Simulation summary

Pt7Al (Fm-3m) by DFT (r2SCAN) -> a 7.838 Å
Zr3Ni4Sb2As2 (Fmm2), neutral Sb vacancy (VSb), 33-atom supercell, referenced to the pure elements by DFT (r2SCAN) -> ΔE_f 4.4 eV
In4Ga2B2As7N (Cm), mid pair by PET-MAD-S 1.6 (machine-learned potential) -> pair interaction energy E_int (negative values indicate attraction) -1.180 eV
Bi4SeS2 (R-3m), neutral Se vacancy (VSe), periodic cell with 28 atoms by rev-vdW-DF2 -> DOS within ~0.4 eV of E_F 0.305 states/eV per atom
TlCr5S8 (C2/m), neutral S vacancy (VS) (site 3 of 4), periodic cell with 28 atoms by DFT-PBEsol (remark: not the ground state; doubtful: it relaxed to a cell whose proportions differ from the given one's by over 8%) -> M_tot per cell 30.39 Bohr magnetons, maximum spin magnetic moment on a single atom 2.912 Bohr magnetons
Ti2Ge, (10-10) thin film, approx. thickness 12 Å, Zr instead of the outermost Ti by DFT-PBEsol -> mean NN distance 2.601 Å, thickness t measured between outermost atomic centres 10.64 Å, nearest-neighbor distance between a substituted site and the rest of the film 2.652 Å
Sc3PdCu8 (P3m1) by hybrid DFT (HSE06) -> DOS within ~0.4 eV of E_F 0.463 states/eV per atom
Ta2Nb3Au (Cmmm) by DFT (r2SCAN) -> theoretical energy band gap 0.0 eV